{"compound": "Ti₃NbMo₂Al₄", "space_group": "P1, triclinic", "method": "PET-OMAD-S (machine-learned potential)", "incompressibility [GPa]": 135}
{"compound": "MnV3Cr3Ru", "space_group": "Pmmm", "method": "SevenNet-l3i5 (machine-learned potential)", "incompressibility [GPa]": 220}
{"compound": "L12 Fe₃Ge", "method": "r²SCAN", "incompressibility [GPa]": 165}
{"compound": "V₃WB₈", "space_group": "P6/mmm, hexagonal", "method": "GGA-PBEsol", "incompressibility [GPa]": 312}
{"compound": "CoNiCu₂", "space_group": "P-6m2, hexagonal", "method": "MACE-MPA-0 (machine-learned potential)", "incompressibility [GPa]": 156}
{"compound": "LaHf₂Ir₂", "space_group": "I4/mmm, tetragonal", "method": "PET-OMAD-S (machine-learned potential)", "incompressibility [GPa]": 133}
{"compound": "Cu₄Zn₄Al", "space_group": "I4/mmm, tetragonal", "method": "PET-MAD-S 1.6 (machine-learned potential)", "incompressibility [GPa]": 113}
{"compound": "RhTaO₄", "space_group": "P2/c, monoclinic", "method": "GGA-PBEsol", "incompressibility [GPa]": 233}
{"compound": "BaGdO2", "space_group": "R-3m", "method": "SevenNet-l3i5 (machine-learned potential)", "incompressibility [GPa]": 84}
{"compound": "ordered Ba₂Si₀.₅Ge₀.₅", "space_group": "R-3m, rhombohedral", "method": "SevenNet-l3i5 (machine-learned potential)", "incompressibility [GPa]": 22}
{"compound": "Y₃ScRh₄Te₄", "space_group": "P-43m, cubic", "method": "GGA-PBEsol", "incompressibility [GPa]": 113}
{"compound": "CsRbPdS₂", "space_group": "Imm2, orthorhombic", "method": "GGA-PBEsol", "incompressibility [GPa]": 35}